DFT results

compound  case  method  remark  I 3d5/2 core-electron binding energy shift (ΔCEBE) relative to I bound to Si in an isolated SiI4 molecule [eV]
hydroxylated monoclinic HfO2(-111), with 2.3 terminal OH and 2.3 bridging OH per nm²  I atom (bonded to Si, and to Hf of the surface) of intact adsorbed SiI4, coverage 0.76 per nm²  HSE06 ΔSCF on r2SCAN+rVV10 geometries  not checked against measurements; partly dissociated, with a bond stretched by over 18%; at best metastable, as a reacted form is lower  -1.69